| Crystal | Space group | System | Functional | Remark | Result |
|---|---|---|---|---|---|
| Pb₂LiNaS₃ | Cm | - | LAK | doubtful: it includes the strain energy of another functional's geometry | enthalpy of formation -1.0 eV atom⁻¹ |
| CdCoMnSi | P4mm | - | PBEsol | - | C11 298.3 GPa; C12 87.70 GPa; C13 101.7 GPa; C33 220.1 GPa; C44 88.08 GPa; isotropic Poisson ratio (VRH) 0.282 |
| Ge8SeS3Te4 | - | sheet | PBEsol | doubtful | CBM depth below vacuum 3.6 eV |
| Pt₂Co₇Fe₅ | C2/m | neutral point defect V_Pt, 28-atom supercell, referenced to the pure elements | r2SCAN | - | formation energy E_f 2.2 eV |
| Sc₂SbSe(100) surface | Pnma | slab thickness = 10.2 Å | HSE06 | doubtful: it includes the strain energy of another functional's geometry | specific surface energy 1.2 J m⁻² |
| Bi₂PdSrO₆ | R3 | point defect Cu_Pd, site fraction 1/4 | HSE06 | - | calculated electronic gap between occupied and empty levels 0.998 eV; net spin magnetic moment per cell 1 μB; maximum site-projected spin moment 0.984 μB |
| GaRuY | P6̄m2 | neutral point defect Y_Ga, 36-atom supercell, referenced to the pure elements | HSE06 | doubtful: it includes the strain energy of another functional's geometry | formation energy E_f 1.3 eV |
| NbW₂TiO₈ | Pmmm | neutral point defect V_W (site 2 of 2), 36-atom host supercell | PBEsol | - | N(E) within ~0.4 eV of E_F 0.442 states/eV per atom |